Ga5Al2As7 (space group Cm), Ge substituting for Ga (site 2 of 5), 1 in 15
functional: PBE+D3(BJ)
remark: doubtful: it includes the strain energy of another functional's geometry
substitution energy: 1.17 eV

epsilon-Ag3Sn (space group Pmmn), Cd atom occupying an Ag lattice site (Cd_Ag) (site 2 of 2), 1/24 substitution
functional: DFT (PBE)
remark: doubtful
substitution energy: 0.12 eV

tetragonal GeHfO4 (space group I41/a), Cl atom occupying an O lattice site (Cl_O), 1/16 substitution
functional: SevenNet-l3i5 (machine-learned potential)
substitution energy: 4.23 eV

anatase HfO2 (space group I41/amd), Nb substituting for Hf, under -0.5% of biaxial strain in the (001) plane, 1 in 10
functional: DFT (PBEsol)
remark: doubtful
substitution energy: 3.77 eV

hexagonal tantalum molybdenum sulfide TaMo3S8 (space group P-6m2), Cl atom occupying a S lattice site (Cl_S) (site 4 of 4), 1/24 substitution
functional: SevenNet-l3i5 (machine-learned potential)
remark: doubtful: it includes the strain energy of another functional's geometry
substitution energy: 0.25 eV

cubic PdCd3 intermetallic (space group Pm-3m), Cu atom occupying a Pd lattice site (Cu_Pd), 1/8 substitution
functional: DFT (PBEsol)
substitution energy: 1.25 eV

LaPdCu4 (space group R3m), In substituting for Pd, 1 in 4
functional: PET-OMat-S (machine-learned potential)
substitution energy: 1.51 eV

WSiC2 (space group P63mc), P substituting for C (4-fold site), 1 in 16
functional: PET-OMat-S (machine-learned potential)
substitution energy: -0.54 eV

demicheleite-(I) (BiSI) (space group Pnma), Cl substituting for I, 1 in 8
functional: rev-vdW-DF2
substitution energy: -0.39 eV

Sr2HfSnO6 (space group C2/m), Pb substituting for Sn, 1 in 4
functional: DFT (PBE)
remark: doubtful: it includes the strain energy of another functional's geometry
substitution energy: 2.79 eV

BaCuGaP2 (space group I-4m2), Ge substituting for Ga, 1 in 5
functional: MACE-MPA-0 (machine-learned potential)
substitution energy: 1.00 eV

hexagonal CMoNTa (space group P-6m2), Cl atom occupying a N lattice site (Cl_N), 1/8 substitution
functional: DFT (PBEsol)
remark: doubtful
substitution energy: 1.16 eV

tetragonal magnesium chromium zinc oxide Mg6CrZnO8 (space group P4/mmm), N atom occupying an O lattice site (N_O) (next to 4 Mg and 2 Zn), 1/16 substitution
functional: DFT-LDA
remark: doubtful: it includes the strain energy of another functional's geometry
substitution energy: 2.52 eV

orthorhombic ordered Hf0.5Ti0.5O2 (space group Pmc21), In atom occupying a Ti lattice site (In_Ti), 1/4 substitution
functional: revTPSS
remark: doubtful: it includes the strain energy of another functional's geometry
substitution energy: 6.62 eV

triclinic ordered Mg0.625Zn0.375O (space group P-1), Al atom occupying a Zn lattice site (Al_Zn) (site 2 of 2), 1/6 substitution
functional: DFT (PBE)
remark: doubtful
substitution energy: -1.56 eV

Pt3Ni5Si8 (space group Pm), Au substituting for Ni (site 5 of 5), 1 in 10
functional: DFT (PBE)
substitution energy: 1.64 eV